{"compound": "a-SiO2 with CH3 bonded to surface Si at 4.1 groups/nm²", "system": "surface O atom (bonded to 2 Si; 2.8 Å below the adsorbate-free surface's top heavy atom) beside reacted Cl2 (split into CH3Cl (with CH3 from the slab, with no bond to the surface) and Cl (on Si)), coverage 0.69 × 10¹⁴ cm⁻²", "method": "r2SCAN ΔSCF on r2SCAN+rVV10 geometries", "remark": "its lab check passed, but had no case like this; one small patch, and a learned potential made the glass; other products may be lower", "O 1s BE (vs. E_vac of the adsorbate-free surface, one-point calibration to experiment) [eV]": 537.37, "XPS chemical shift of O 1s from the substrate component [eV]": 0.04, "O 1s initial-state shift vs. the substrate line [eV]": -0.10, "final-state contribution to the O 1s core-level shift relative to the substrate peak [eV]": 0.14}
{"compound": "OH-terminated amorphous HfO2 (6.7 OH nm⁻²)", "system": "surface O atom (bonded to 2 H and Hf; donating an H bond to O; 1.2 Å below the adsorbate-free surface's top heavy atom) beside intact adsorbed HF, coverage 0.84 × 10¹⁴ cm⁻²", "method": "r2SCAN ΔSCF on r2SCAN+rVV10 geometries", "remark": "its lab check passed, but had no case like this; one small patch, and a learned potential made the glass; partly dissociated, with a bond stretched by over 18%; at best metastable, as a reacted form is lower", "O 1s BE (vs. E_vac of the adsorbate-free surface, one-point calibration to experiment) [eV]": 536.03, "XPS chemical shift of O 1s from the substrate component [eV]": 1.69, "O 1s initial-state shift vs. the substrate line [eV]": 0.44, "final-state contribution to the O 1s core-level shift relative to the substrate peak [eV]": 1.25}
{"compound": "amorphous Al2O3 with 7.2 OH per nm²", "system": "surface O atom (bonded to H and 2 Al; donating an H bond to O; 2.5 Å below the adsorbate-free surface's top heavy atom) beside intact adsorbed pyrrole, coverage 0.90 per nm²", "method": "r2SCAN ΔSCF on r2SCAN+rVV10 geometries", "remark": "one small patch, and a learned potential made the glass; the surface is metastable, as it has a lower form; a bond of the surface opens", "O 1s BE (vs. E_vac of the adsorbate-free surface, one-point calibration to experiment) [eV]": 537.71, "XPS chemical shift of O 1s from the substrate component [eV]": 1.68, "O 1s initial-state shift vs. the substrate line [eV]": 1.19, "final-state contribution to the O 1s core-level shift relative to the substrate peak [eV]": 0.49}